First-principles data

| compound | space group | theory | result |
|---|---|---|---|
| gallium aluminum antimonide (GaAl₆Sb₇) | R3m, rhombohedral | DFT (PBEsol) | second-order elastic constant C13 28.56 GPa; second-order elastic constant C33 103.3 GPa; second-order elastic constant C44 26.00 GPa; Hill-averaged Poisson ratio 0.268; empirically estimated Vickers hardness 4.434 GPa; polycrystalline P-wave velocity 4.580 km/s |
| LiZnP | P63mc | DFT (PBEsol) | second-order elastic constant C13 26.06 GPa; second-order elastic constant C33 136.0 GPa; second-order elastic constant C44 48.16 GPa; Hill-averaged Poisson ratio 0.230; polycrystalline P-wave velocity 5.931 km/s; aggregate shear-wave velocity V_S 3.512 km/s |
| In₃BP₄ | P-4m2, tetragonal | r2SCAN meta-GGA | second-order elastic constant C13 61.09 GPa; second-order elastic constant C33 141.2 GPa; second-order elastic constant C44 46.35 GPa; Hill-averaged Poisson ratio 0.288; empirically estimated Vickers hardness 5.968 GPa; polycrystalline P-wave velocity 5.386 km/s |
| Mg-Ga compound MgGa₂ | P6/mmm, hexagonal | DFT (PBEsol) | second-order elastic constant C13 45.44 GPa; second-order elastic constant C33 62.61 GPa; second-order elastic constant C44 14.26 GPa; Hill-averaged Poisson ratio 0.403; polycrystalline P-wave velocity 3.768 km/s; aggregate shear-wave velocity V_S 1.522 km/s |
| VPdGa2 | P4/mmm | HSE06 hybrid DFT | second-order elastic constant C13 141.3 GPa; second-order elastic constant C33 208.1 GPa; second-order elastic constant C44 79.18 GPa; Hill-averaged Poisson ratio 0.335; polycrystalline P-wave velocity 5.316 km/s; aggregate shear-wave velocity V_S 2.648 km/s |
| TlAg₂PBr₆ | R-3, rhombohedral | DFT (PBEsol) | second-order elastic constant C13 6.06 GPa; second-order elastic constant C33 15.76 GPa; second-order elastic constant C44 6.63 GPa; Hill-averaged Poisson ratio 0.267; polycrystalline P-wave velocity 2.101 km/s; aggregate shear-wave velocity V_S 1.185 km/s |
| HfSiC₂ | P6₃mc, hexagonal | DFT (PBEsol) | second-order elastic constant C13 126.4 GPa; second-order elastic constant C33 263.2 GPa; second-order elastic constant C44 29.05 GPa; Hill-averaged Poisson ratio 0.355; polycrystalline P-wave velocity 5.781 km/s; aggregate shear-wave velocity V_S 2.744 km/s |
| barium lead telluride (BaPb₂Te₃) | P-3m1, trigonal | DFT (PBEsol) | second-order elastic constant C13 32.43 GPa; second-order elastic constant C33 58.33 GPa; second-order elastic constant C44 36.74 GPa; Hill-averaged Poisson ratio 0.269; polycrystalline P-wave velocity 3.099 km/s; aggregate shear-wave velocity V_S 1.743 km/s |
| TlLi₂AsBr₆ | R-3, rhombohedral | DFT (PBEsol) | second-order elastic constant C13 8.54 GPa; second-order elastic constant C33 22.34 GPa; second-order elastic constant C44 6.95 GPa; Hill-averaged Poisson ratio 0.266; polycrystalline P-wave velocity 2.526 km/s; aggregate shear-wave velocity V_S 1.425 km/s |
| Lu₂SSeH₂ | P-3m1, trigonal | DFT (PBEsol) | second-order elastic constant C13 42.47 GPa; second-order elastic constant C33 201.5 GPa; second-order elastic constant C44 82.09 GPa; Hill-averaged Poisson ratio 0.181; polycrystalline P-wave velocity 4.795 km/s; aggregate shear-wave velocity V_S 2.992 km/s |
| Mn-Ni-Ga compound MnNi₃Ga₂ | P-3m1, trigonal | DFT (PBEsol) | second-order elastic constant C13 97.43 GPa; second-order elastic constant C33 332.1 GPa; second-order elastic constant C44 47.47 GPa; maximum spin magnetic moment on a single atom 3.271 μ_B; Hill-averaged Poisson ratio 0.368; polycrystalline P-wave velocity 5.301 km/s |
| Mg-Sc-Sn compound MgSc₂Sn | P4/mmm, tetragonal | HSE06 hybrid DFT | second-order elastic constant C13 54.37 GPa; second-order elastic constant C33 97.18 GPa; second-order elastic constant C44 59.34 GPa; Hill-averaged Poisson ratio 0.242; polycrystalline P-wave velocity 5.325 km/s; aggregate shear-wave velocity V_S 3.107 km/s |
| InPO4 | I-4 | WC | second-order elastic constant C13 19.03 GPa; second-order elastic constant C33 28.21 GPa; second-order elastic constant C44 7.65 GPa; Hill-averaged Poisson ratio 0.351; polycrystalline P-wave velocity 2.766 km/s; aggregate shear-wave velocity V_S 1.327 km/s |
| CaRbH₂F | P4/mmm, tetragonal | N12 | second-order elastic constant C13 16.53 GPa; second-order elastic constant C33 110.8 GPa; second-order elastic constant C44 21.47 GPa; Hill-averaged Poisson ratio 0.207; polycrystalline P-wave velocity 4.775 km/s; aggregate shear-wave velocity V_S 2.901 km/s |
| rubidium iridium selenide (RbIrSe₂) | R3m, rhombohedral | DFT (PBEsol) | second-order elastic constant C13 35.51 GPa; second-order elastic constant C33 79.47 GPa; second-order elastic constant C44 27.30 GPa; Hill-averaged Poisson ratio 0.275; polycrystalline P-wave velocity 3.740 km/s; aggregate shear-wave velocity V_S 2.084 km/s |
| Rh-Pt-Co-Al compound Rh₂PtCoAl₄ | R-3m, rhombohedral | DFT (PBEsol) | second-order elastic constant C13 126.1 GPa; second-order elastic constant C33 353.3 GPa; second-order elastic constant C44 48.90 GPa; maximum spin magnetic moment on a single atom 0.613 μ_B; Hill-averaged Poisson ratio 0.371; polycrystalline P-wave velocity 5.532 km/s |
| scandium indium yttrium nitride (Sc₂In₂Y₃N₇) | R3m, rhombohedral | DFT (PBEsol) | second-order elastic constant C13 96.18 GPa; second-order elastic constant C33 340.9 GPa; second-order elastic constant C44 91.83 GPa; Hill-averaged Poisson ratio 0.255; polycrystalline P-wave velocity 7.179 km/s; aggregate shear-wave velocity V_S 4.116 km/s |
| Mg₃CdSeTe₃ | P3m1, trigonal | DFT (PBEsol) | second-order elastic constant C13 28.21 GPa; second-order elastic constant C33 59.55 GPa; second-order elastic constant C44 10.88 GPa; Hill-averaged Poisson ratio 0.358; polycrystalline P-wave velocity 3.620 km/s; aggregate shear-wave velocity V_S 1.702 km/s |
| strontium silver selenide (SrAg₂Se₂) | P-3m1, trigonal | DFT (PBEsol) | second-order elastic constant C13 39.33 GPa; second-order elastic constant C33 85.90 GPa; second-order elastic constant C44 10.42 GPa; Hill-averaged Poisson ratio 0.362; polycrystalline P-wave velocity 3.515 km/s; aggregate shear-wave velocity V_S 1.634 km/s |
| HfTiAl2 | P4/mmm | HSE06 hybrid DFT | second-order elastic constant C13 76.74 GPa; second-order elastic constant C33 184.4 GPa; second-order elastic constant C44 114.5 GPa; Hill-averaged Poisson ratio 0.225; polycrystalline P-wave velocity 5.761 km/s; aggregate shear-wave velocity V_S 3.431 km/s |
| Mg2TiAl | P4/mmm | HSE06 hybrid DFT | second-order elastic constant C13 41.33 GPa; second-order elastic constant C33 135.9 GPa; second-order elastic constant C44 68.02 GPa; Hill-averaged Poisson ratio 0.234 |
| Ba₂NI | R-3m, rhombohedral | SG4 | second-order elastic constant C13 26.02 GPa; second-order elastic constant C33 76.92 GPa; second-order elastic constant C44 20.86 GPa; Hill-averaged Poisson ratio 0.305; polycrystalline P-wave velocity 3.324 km/s; aggregate shear-wave velocity V_S 1.760 km/s |
| CdMgSSe | P6₃mc, hexagonal | DFT (PBEsol) | second-order elastic constant C13 37.13 GPa; second-order elastic constant C33 86.92 GPa; second-order elastic constant C44 13.39 GPa; Hill-averaged Poisson ratio 0.363; polycrystalline P-wave velocity 4.287 km/s; aggregate shear-wave velocity V_S 1.986 km/s |
| LaInSe2 | R3m | DFT (PBEsol) | second-order elastic constant C13 28.07 GPa; second-order elastic constant C33 44.99 GPa; second-order elastic constant C44 16.10 GPa; Hill-averaged Poisson ratio 0.327; polycrystalline P-wave velocity 3.139 km/s; aggregate shear-wave velocity V_S 1.591 km/s |
| ZnSrC₂O₆ | R-3, rhombohedral | BLYP | second-order elastic constant C13 51.00 GPa; second-order elastic constant C33 84.18 GPa; second-order elastic constant C44 24.01 GPa; Hill-averaged Poisson ratio 0.352; polycrystalline P-wave velocity 5.485 km/s; aggregate shear-wave velocity V_S 2.623 km/s |
| TiPtCu2 | P4/mmm | DFT (PBEsol) | second-order elastic constant C13 159.3 GPa; second-order elastic constant C33 203.3 GPa; second-order elastic constant C44 44.47 GPa; Hill-averaged Poisson ratio 0.407 |
| nickel tungsten telluride (NiWTe) | P3m1, trigonal | rVV10 | second-order elastic constant C13 65.71 GPa; second-order elastic constant C33 171.6 GPa; second-order elastic constant C44 10.42 GPa; Hill-averaged Poisson ratio 0.375; polycrystalline P-wave velocity 3.220 km/s |
| NaGeP | P63mc | DFT (PBEsol) | second-order elastic constant C13 17.99 GPa; second-order elastic constant C33 61.66 GPa; second-order elastic constant C44 17.60 GPa; Hill-averaged Poisson ratio 0.231; polycrystalline P-wave velocity 4.942 km/s; aggregate shear-wave velocity V_S 2.924 km/s |
| ZrNi2Cu | I-4m2 | DFT (PBEsol) | second-order elastic constant C13 129.7 GPa; second-order elastic constant C33 258.7 GPa; second-order elastic constant C44 83.16 GPa; intraband plasma frequency ω_p (isotropic average) 4.359 eV; ω_p (basal plane) 4.912 eV; c-axis Drude plasma frequency 2.958 eV |
| potassium zinc oxide (K₂ZnO₂) | I4/mmm, tetragonal | DFT-LDA | second-order elastic constant C13 36.20 GPa; second-order elastic constant C33 133.6 GPa; second-order elastic constant C44 8.32 GPa; Hill-averaged Poisson ratio 0.349; polycrystalline P-wave velocity 4.720 km/s; aggregate shear-wave velocity V_S 2.272 km/s |
| Ru-Pt-Pd compound Ru₂PtPd | P4/mmm, tetragonal | DFT (PBEsol) | second-order elastic constant C13 232.2 GPa; second-order elastic constant C33 416.5 GPa; second-order elastic constant C44 195.3 GPa; Hill-averaged Poisson ratio 0.289; polycrystalline P-wave velocity 5.714 km/s; aggregate shear-wave velocity V_S 3.112 km/s |
| cesium barium antimonide (CsBaSb) | P4/nmm, tetragonal | DFT (PBEsol) | second-order elastic constant C13 10.30 GPa; second-order elastic constant C33 23.63 GPa; second-order elastic constant C44 2.90 GPa; Hill-averaged Poisson ratio 0.325; polycrystalline P-wave velocity 2.121 km/s; aggregate shear-wave velocity V_S 1.081 km/s |